| compound | case | theory | remark | b(⁹¹Zr) (axial hf coupling, A∥ = a + 2b) [MHz] |
|---|---|---|---|---|
| monoclinic zirconia | nitrogen interstitial defect (N(i)), charge +2, spin 1/2, about C1 symmetry, nucleus: Zr with 7 O at 2.02 to 2.26 Å and 1 N at 2.61 Å, 2.61 Å from the atom with the most spin | DD-PBE0 on HSE06 geometries | the isotropic part lacks core polarization | -0.99 |